First-principles data

Calculations on the (10-10) surface plane of In2AlN3 (space group P-3m1) (8.2 Å film) with hybrid DFT (HSE06) yield a workfunction of 5.1 eV.
With DFT (PBEsol), we obtain for Zn substituting for Al (13-fold site) in Ru5Al6 (space group C2/m) (1 in 18) an average DOS within approximately ±0.4 eV of the Fermi level of 0.771 states/eV per atom.
Calculations on Mg2Co3Ga (space group P63/mmc) with DFT (PBEsol) yield a lowest optical phonon frequency at Γ (imaginary shown as negative) of 106.1 1/cm.
Calculations on the (001) surface of Nb5Ru6Pt (space group Immm) (19.0 Å film) with DFT (r2SCAN) yield a workfunction of 4.6 eV.
With hybrid DFT (HSE06), we obtain for the (1 0 0) surface plane of ordered InP0.8As0.2 (space group I-4) (14.0 Å film) a calculated minimum vertical band gap of 1.755 eV.
Calculations on a cadmium-for-silver substitution in AgInSiSe4 (space group I-4) (20% Cd) with hybrid DFT (HSE06) yield a calculated largest eigenvalue gap in the neighborhood of the Fermi level of 2.079 eV and a calculated HOMO-LUMO energy gap ΔEHL of 0.000 eV.
With DFT (r2SCAN), we obtain for a copper-for-palladium substitution (4-fold site) in palladium silicide (space group P31m) (1 in 18) an energy of substitution of 0.9 eV.
Calculations on Ga2Mg5Bi (space group I4/mmm) with PET-MAD-S 1.6 (machine-learned potential) yield a cell volume per atom of 21 Å3/atom.